crystal	system	functional	remark	nuclear quadrupole coupling constant C_Q of ⁷¹Ga [MHz]
amorphous InGaZnO4 (cooled at 3 K/ps)	Ga atom (bonded to 5 O at 1.89 to 1.98 Å), defect-free, quenched sample 7	r2SCAN with semicore states	such values missed their lab check; a learned potential made the glass	-16.0